Calculated properties

When the point defect Cl_C in beta-SiC (3C polytype, charge +2, spin 1/2, about Td symmetry, nucleus: Cl with 4 Si at 2.30 to 2.31 Å, part of the defect, 2.3 Å from the atom with the most spin) is calculated with DD-PBE0 on HSE06 geometries (remark: the cell is far too small for this state; the isotropic part lacks core polarization), the ³⁵Cl isotropic hyperfine coupling constant is 96.2 MHz and the anisotropic ³⁵Cl hyperfine parameter b (A∥ = a + 2b) is 0.00 MHz.